Calculated properties

Ta2VB4 (Immm) by GGA-PBEsol → electronic density of states near the Fermi level (within about 0.2 eV) 0.353 states/eV per atom, Voigt–Reuss–Hill shear modulus 220.9 GPa, VRH-averaged elastic modulus E 531.1 GPa, Poisson's ratio νH in the Hill approximation 0.202, longitudinal wave velocity of the polycrystalline aggregate 7.285 km/s, polycrystalline shear wave velocity 4.450 km/s
CdRhNiIn (F-43m) by HSE06 → electronic density of states near the Fermi level (within about 0.2 eV) 0.460 states/eV per atom, ⟨vF⟩ 5.761 10⁵ m/s
Sr2LiSi (Amm2) by LAK → electronic density of states near the Fermi level (within about 0.2 eV) 0.738 states/eV per atom, ⟨vF⟩ 2.666 10⁵ m/s
SrAuCuSi2 (I-4m2), uniaxially strained by -1.6% along [001] by r²SCAN → electronic density of states near the Fermi level (within about 0.2 eV) 0.301 states/eV per atom, strain energy 1.908 meV atom⁻¹, σ (uniaxial, tension positive) -2.096 GPa
Cd2GeSiBi4 (I-4), pressure: 3 GPa by r²SCAN+SOC → electronic density of states near the Fermi level (within about 0.2 eV) 0.086 states/eV per atom
TiMoS4 (R3m), uniaxially strained by -1.6% along [1-100] by rVV10 → electronic density of states near the Fermi level (within about 0.2 eV) 0.313 states/eV per atom, strain energy 2.270 meV atom⁻¹, σ (uniaxial, tension positive) -2.477 GPa
Pt2Mo-type VNi2, ε_biax = -0.8% in the (010) plane by GGA-PBEsol → electronic density of states near the Fermi level (within about 0.2 eV) 0.835 states/eV per atom, ⟨vF⟩ 3.606 10⁵ m/s, strain energy 1.024 meV atom⁻¹, mean in-plane normal stress in the tension-positive convention -1.875 GPa
Zr3Se4Te2 (P-3m1) by rev-vdW-DF2 → electronic density of states near the Fermi level (within about 0.2 eV) 0.226 states/eV per atom
hcp In by BEEF-vdW → electronic density of states near the Fermi level (within about 0.2 eV) 0.474 states/eV per atom, ⟨vF⟩ 12.84 10⁵ m/s
TiRuCN (R-3m) by r²SCAN → electronic density of states near the Fermi level (within about 0.2 eV) 0.539 states/eV per atom
L10 NbIr, ε_biax = +1.6% in the (110) plane by N12 → electronic density of states near the Fermi level (within about 0.2 eV) 0.855 states/eV per atom, ⟨vF⟩ 5.987 10⁵ m/s, strain energy 6.349 meV atom⁻¹, mean in-plane normal stress in the tension-positive convention 4.112 GPa
Ni7Ge (Fm-3m), ε_biax = +3.6% in the (001) plane by HSE12 → electronic density of states near the Fermi level (within about 0.2 eV) 0.169 states/eV per atom, spin polarisation near the Fermi level 5.31 %, max. atomic spin moment ms 1.053 μ_B